DFT results

According to r2SCAN+SOC, a boron-for-germanium substitution (B_{Ge}) (site 4 of 6) in monoclinic SnGe₁₁ [C2] (sublattice concentration 1/22) (remark: doubtful: it includes the strain energy of another functional's geometry) has a substitution energy of 1.5 eV.